formula & space group & system & experimental value & functional & remark & result \\
\hline
Mg1 S1 Se2 Zn2 & No. 44 & - & - & r2SCAN meta-GGA & - & shear modulus (Hill average) 26.07 GPa; Young's modulus (Hill average) 68.75 GPa; Poisson's ratio (Hill average) 0.319; longitudinal speed of sound in a polycrystal 4.828 km/s; transverse speed of sound in a polycrystal 2.491 km/s \\
Al2 As2 Ca1 & No. 194 & - & - & PET-OMat-S (machine-learned potential) & - & shear modulus (Hill average) 41.39 GPa; Young's modulus (Hill average) 100.1 GPa; elastic constant C11 117.4 GPa; elastic constant C12 29.98 GPa; elastic constant C13 28.30 GPa; elastic constant C33 109.3 GPa \\
Ge1 Mg2 N4 Si1 & No. 121 & - & - & PET-OMat-S (machine-learned potential) & - & shear modulus (Hill average) 95.41 GPa; Young's modulus (Hill average) 238.7 GPa; elastic constant C11 231.7 GPa; elastic constant C12 142.7 GPa; elastic constant C13 102.1 GPa; elastic constant C33 281.7 GPa \\
Ca3HgO & Pm-3m & - & - & PET-OMat-S (machine-learned potential) & - & shear modulus (Hill average) 26.39 GPa; Young's modulus (Hill average) 67.19 GPa; elastic constant C11 69.64 GPa; elastic constant C12 39.27 GPa; elastic constant C44 38.19 GPa; Poisson's ratio (Hill average) 0.273 \\
Cd3 Hg1 S3 Te1 & No. 156 & - & - & PET-MAD-S 1.6+D3(BJ) (machine-learned potential) & - & shear modulus (Hill average) 14.09 GPa; Young's modulus (Hill average) 38.87 GPa; elastic constant C11 73.98 GPa; elastic constant C12 46.59 GPa; elastic constant C13 39.96 GPa; elastic constant C33 83.32 GPa \\
MnCu14Al & P4/mmm & - & - & SevenNet-l3i5 (machine-learned potential) & - & shear modulus (Hill average) 35.95 GPa; Young's modulus (Hill average) 99.84 GPa; elastic constant C11 219.0 GPa; elastic constant C12 94.79 GPa; elastic constant C13 135.4 GPa; elastic constant C33 173.7 GPa \\
Ag1 Mg1 Rb1 Te2 & No. 119 & - & - & PBEsol+D3(BJ) & - & shear modulus (Hill average) 14.83 GPa; Young's modulus (Hill average) 38.17 GPa; elastic constant C11 58.73 GPa; elastic constant C12 15.20 GPa; elastic constant C13 17.38 GPa \\
Zn2SnPbAs2Sb2 & P1 & - & - & PET-OMAD-S (machine-learned potential) & - & shear modulus (Hill average) 19.13 GPa; Young's modulus (Hill average) 50.60 GPa; highest zone-centre vibration of the computed cell 238.4 cm⁻¹; energy relative to the C2 order 12.84 meV/atom; Poisson's ratio (Hill average) 0.323; longitudinal speed of sound in a polycrystal 3.437 km/s \\
Ba1 Pd1 Sn2 & No. 63 & - & - & PET-MAD-S 1.6 (machine-learned potential) & - & shear modulus (Hill average) 24.50 GPa; Young's modulus (Hill average) 63.80 GPa; Poisson's ratio (Hill average) 0.302; longitudinal speed of sound in a polycrystal 3.494 km/s; transverse speed of sound in a polycrystal 1.860 km/s; elastic Debye temperature 203.2 K \\
half-Heusler HfNiSn & - & - & shear modulus = 65.9 GPa (half-Heusler, isotropic polycrystal, printed as c44, RUS), Young's modulus = 161.1 GPa (half-Heusler, polycrystal, RUS), Poisson's ratio = 0.223 (half-Heusler, polycrystal, hot-pressed) & SevenNet-0 (machine-learned potential) & - & shear modulus (Hill average) 32.00 GPa; Young's modulus (Hill average) 88.49 GPa; elastic constant C11 178.6 GPa; elastic constant C12 99.34 GPa; elastic constant C44 27.74 GPa; Poisson's ratio (Hill average) 0.383 \\
C4 Hf5 O1 & No. 166 & on the lattice of Ti5C4O & - & MACE-MPA-0 (machine-learned potential) & - & shear modulus (Hill average) 262.5 GPa; Young's modulus (Hill average) 677.4 GPa; elastic constant C11 889.2 GPa; elastic constant C12 361.7 GPa; elastic constant C13 395.8 GPa; elastic constant C33 765.6 GPa \\
H4 Mg1 Na2 & No. 139 & - & - & DFT (PBEsol) & - & shear modulus (Hill average) 23.50 GPa; Young's modulus (Hill average) 56.44 GPa; elastic constant C12 13.02 GPa; elastic constant C13 18.53 GPa; elastic constant C33 59.37 GPa \\
Mg2CdS2Te & Cmc21 & - & - & PET-OMat-S (machine-learned potential) & - & shear modulus (Hill average) 16.06 GPa; Young's modulus (Hill average) 43.22 GPa; Poisson's ratio (Hill average) 0.345; longitudinal speed of sound in a polycrystal 4.348 km/s; transverse speed of sound in a polycrystal 2.112 km/s; elastic Debye temperature 235.2 K \\
Ca1 S2 & No. 205 & - & - & rev-vdW-DF2 & - & shear modulus (Hill average) 16.46 GPa; Young's modulus (Hill average) 44.39 GPa; energy relative to the Pna21 structure 4.80 meV/atom; Poisson's ratio (Hill average) 0.348; longitudinal speed of sound in a polycrystal 5.433 km/s \\
Ta8Ge & I4/mmm & - & - & PET-OMat-S (machine-learned potential) & doubtful: the cell is unstable against strain in DFT & shear modulus (Hill average) 48.04 GPa; Young's modulus (Hill average) 132.3 GPa; elastic constant C11 220.7 GPa; elastic constant C12 181.0 GPa; elastic constant C13 143.9 GPa; elastic constant C33 239.6 GPa \\
ZrRhAl5 & P4/mmm & - & - & SevenNet-l3i5 (machine-learned potential) & - & shear modulus (Hill average) 39.51 GPa; Young's modulus (Hill average) 105.3 GPa; elastic constant C11 156.2 GPa; elastic constant C12 55.01 GPa; elastic constant C13 90.96 GPa; elastic constant C33 173.6 GPa \\
Hf2 Ir4 Mg1 Zn1 & No. 139 & - & - & PET-MAD-S 1.6 (machine-learned potential) & - & shear modulus (Hill average) 71.46 GPa; Young's modulus (Hill average) 190.8 GPa; elastic constant C11 296.3 GPa; elastic constant C12 79.11 GPa; elastic constant C13 190.0 GPa; elastic constant C33 263.1 GPa \\
LaAgIn5 & P4/mmm & - & - & SevenNet-0 (machine-learned potential) & - & shear modulus (Hill average) 12.33 GPa; Young's modulus (Hill average) 33.90 GPa; elastic constant C11 57.79 GPa; elastic constant C12 37.41 GPa; elastic constant C13 39.80 GPa; elastic constant C33 56.82 GPa \\
Rb2GeH5F & I4mm & on the lattice of Rb2SiH5F & - & r2SCAN meta-GGA & - & shear modulus (Hill average) 9.88 GPa; Young's modulus (Hill average) 25.67 GPa; elastic constant C11 39.36 GPa; elastic constant C12 14.56 GPa; elastic constant C13 14.74 GPa \\
Br2 I4 Nb1 Rb2 & No. 12 & - & - & SevenNet-0 (machine-learned potential) & - & shear modulus (Hill average) 2.73 GPa; Young's modulus (Hill average) 7.34 GPa; Poisson's ratio (Hill average) 0.341; longitudinal speed of sound in a polycrystal 1.672 km/s; transverse speed of sound in a polycrystal 0.820 km/s; elastic Debye temperature 78.73 K \\
Co6 Fe1 Pd1 & No. 65 & - & - & PET-OMat-S (machine-learned potential) & - & shear modulus (Hill average) 77.81 GPa; Young's modulus (Hill average) 202.6 GPa; Poisson's ratio (Hill average) 0.302; longitudinal speed of sound in a polycrystal 5.455 km/s; transverse speed of sound in a polycrystal 2.905 km/s; elastic Debye temperature 426.7 K \\
Ba1 Br4 H2 Sr1 & No. 1 & P1 order with 67% unlike pairs & - & PET-OMat-S (machine-learned potential) & - & shear modulus (Hill average) 7.41 GPa; Young's modulus (Hill average) 19.42 GPa; highest zone-centre vibration of the computed cell 4233 cm⁻¹; energy relative to the Pm order 0.921 meV/atom; Poisson's ratio (Hill average) 0.311; longitudinal speed of sound in a polycrystal 2.651 km/s \\
ordered MgSe$_{0.125}$Te$_{0.875}$ & No. 42 & - & - & MACE-MPA-0 (machine-learned potential) & - & shear modulus (Hill average) 12.76 GPa; Young's modulus (Hill average) 34.43 GPa; Poisson's ratio (Hill average) 0.348; longitudinal speed of sound in a polycrystal 3.878 km/s; transverse speed of sound in a polycrystal 1.870 km/s; elastic Debye temperature 194.8 K \\
ordered Sc$_{0.25}$In$_{0.75}$N & No. 221 & - & - & DFT-LDA & - & shear modulus (Hill average) 114.2 GPa; Young's modulus (Hill average) 288.0 GPa; elastic constant C11 323.2 GPa; elastic constant C12 139.6 GPa; elastic constant C44 132.2 GPa \\